First-principles data

1. HfZrO4 in Pc, Al on Zr's site next to interstitial H, polar orthorhombic phase, Hf and Zr in alternate (001) planes, charge -1, spin 1/2, about C1 symmetry, nucleus: Zr with 7 O at 2.09 to 2.48 Å, with the most spin: DD-PBE0 on HSE06 geometries (remark: hardly checked against measurements for such a metal; this charge is never the stable one; much of the isotropic part may be the PAW potential's error; the isotropic part is numerically unsure by about 3 MHz; the orbital term is left out, and may be large; the isotropic part lacks core polarization) isotropic ⁹¹Zr hyperfine coupling a 76.3 MHz
2. m-zirconia, Se_O center, charge +1, spin 1/2, on the O site with 3 Zr at a mean 2.09 Å, about C1 symmetry, nucleus: Zr with 6 O at 2.05 to 2.28 Å and 1 Se at 2.54 Å, 2.54 Å from the atom with the most spin: PBEsol on HSE06 geometries (remark: this charge is never the stable one; the isotropic part is numerically unsure by about 3 MHz; the isotropic part lacks core polarization) isotropic ⁹¹Zr hyperfine coupling a -14.3 MHz